Computed values

| compound | symmetry | system | method | result |
|---|---|---|---|---|
| Ca2 Ru1 Si1 | P4/nmm, No. 129 | - | r2SCAN+rVV10 | density 3.38 g/cm³; energy above competing phases -25 meV/atom; cohesive energy 4.49 eV/atom; states at Fermi level 0.60 per eV per atom |
| HoTe3 | Cmcm | - | r2SCAN+rVV10 | density 7.63 g/cm³; energy above competing phases -19 meV/atom; states at Fermi level 0.20 per eV per atom |
| Cu6Ga4S9 | P1 | no spin | r2SCAN | density 4.56 g/cm³; cohesive energy 3.82 eV/atom |
| Ce3 Ni4 Si4 | I4/mmm, No. 139 | - | r2SCAN | density 6.77 g/cm³; energy above competing phases 30 meV/atom; cohesive energy 5.22 eV/atom; states at Fermi level 1.10 per eV per atom |